We ran optB88-vdW on Zn3CuRh2 (Cmmm, No. 65) (remark: doubtful: it includes the strain energy of another functional's geometry) and found that its formation energy from the elements is -0.32 eV atom⁻¹.
We ran HSE on BaCoSiO6 (P312) (remark: not the ground state) and found that its formation energy from the elements is -1.69 eV atom⁻¹.
When In5PAs3Sb (Imm2) is calculated with PET-MAD-S 1.6+D3(BJ) (machine-learned potential), the formation energy from the elements is -0.32 eV atom⁻¹.
When GaAl3N3P (P3m1) is calculated with r²SCAN+rVV10, the formation energy from the elements is -0.98 eV atom⁻¹.
When Ga2ZnCuBa (I-4m2, No. 119) is calculated with LDA, the formation energy from the elements is -0.28 eV atom⁻¹.
We ran r²SCAN on CuAgYLa (P4mm, No. 99) and found that its formation energy from the elements is -0.24 eV atom⁻¹.
We ran RPA@r²SCAN on CuSr2O4 (I4/mmm, No. 139) and found that its formation energy from the elements is -1.97 eV atom⁻¹.
We ran r²SCAN on Ga6P3Sb2As (Cm) and found that its formation energy from the elements is -0.36 eV atom⁻¹.
We ran GGA-PBEsol on Ba2SrAg (P4mm) and found that its formation energy from the elements is -0.11 eV atom⁻¹.
We ran MACE-MPA-0 (machine-learned potential) on Ru2LaGe2 (I4/mmm, No. 139) and found that its formation energy from the elements is -0.70 eV atom⁻¹.
We ran r²SCAN on Ga2Sc2Y3N7 (I4/mmm, No. 139) and found that its formation energy from the elements is -1.37 eV atom⁻¹.
When Sr3AsClBr2 (P4/mmm, No. 123) is calculated with LDA (remark: doubtful: it includes the strain energy of another functional's geometry), the formation energy from the elements is -2.09 eV atom⁻¹.